According to ωB97M-V//ωB97X-D3(BJ), the gas-phase dissociation SnF3⁻ → SnF2⁻ + F (remark: not checked against measurements) has an energy change on dissociation at 0 K of 5.64 eV.
According to r2SCAN-D4//ωB97X-D3(BJ), the product complex of the gas-phase ligand exchange NbF5 + AlH3 → NbHF4 + AlH2F (singlet) (remark: not checked against measurements) has a ΔH(298 K) relative to separated reactants of -140.3 kJ/mol.